When ZrRhCu4 (F-43m) is calculated with r²SCAN, the unscreened Drude plasma energy is 3.71 eV, the first (lowest) plasmon energy is 14.11 eV, the opaque-surface solar absorptance α_sol is 40 %, the luminous transmittance of a 10 nm thick film is 15 % and the mean interband ε″ (800–2500 nm) is 42.
When Sr₂GaGe₃ (Cm) is calculated with r²SCAN, the calculated energy band gap is 0.0 eV.
We ran r²SCAN on Cu2CdSiSeS3 (Cm) and found that its ΔE(VB1–VB2) is 0.00 eV.
We ran r²SCAN on ZnSnP₂O₇ (P-1) and found that its formation energy is -2.1 eV per atom.
When YbPd₂As₂ (I4/mmm) is calculated with r²SCAN, the resistivity–mean free path product along the worst axis is 16.9 ×10⁻¹⁶ Ω m².
We ran r²SCAN on CaLaNi₂Ge₄ (Amm2) and found that its compression modulus is 92 GPa.
We ran HSE06 on FrAsBrF₃ (C2/m) and found that its calculated energy band gap is 5.0 eV.
When BaCm₂O₄ (Pnma) is calculated with r²SCAN, the formation energy is -3.3 eV per atom.
We ran r²SCAN on BiB3S6 (P1) and found that its ΔE(VB1–VB2) is 0.36 eV.
When Ta₂GaC MAX phase (P6₃/mmc) is calculated with r²SCAN, the reflectance dip wavelength is 490 nm and the reflectance at the local minimum of the reflection spectrum is 45 %.
When CaAu₅Ge₂ (Immm) is calculated with r²SCAN, the per-atom electron population of the occupied Au(5d) states is 9.7, the EF-referenced center of mass of the occupied Au 5d partial DOS is -4.74 eV, the per-atom electron population of the occupied Ge(4s) states is 1.6, the EF-referenced center of mass of the occupied Ge 4s partial DOS is -8.97 eV, the per-atom electron population of the occupied Ge(4p) states is 3.2 and the EF-referenced center of mass of the occupied Ge 4p partial DOS is -3.76 eV.
We ran r2SCAN+rVV10 shifted to the HSE06 gap on C₁₄H₁₈MgO (C2/c) and found that its index of refraction at 589 nm along a principal axis tilted 10° from a is 1.66, its refractive index along the b axis at 589 nm is 1.78 and its index of refraction at 589 nm for light polarized 18° from the c-axis is 1.80.
When FeNF₂ (C2/m) is calculated with r2SCAN+U+rVV10 shifted to the HSE06 gap, the long-wavelength refractive index is 1.44, the high-frequency dielectric constant ε∞ is 2.07, the n at 589 nm is 1.45, the long-wavelength birefringence is 0.110, the birefringence at 589 nm is 0.114 and the Abbe number Vd is 61.
When Nb3AuC2 (P63/mmc) is calculated with r²SCAN, the formation energy is -0.5 eV per atom.
When SrCaO₂ (R-3m) is calculated with r²SCAN, the per-atom electron population of the occupied O(2p) states is 5.4 and the VBM-referenced center of mass of the occupied O 2p partial DOS is -0.92 eV.
We ran r2SCAN+rVV10 on CaLa₂YSb₄ (P2/m) and found that its reflectance at 450 nm is 31 %, its reflectance at 550 nm is 30 %, its reflectance at 633 nm is 30 % and its reflectance at 650 nm is 30 %.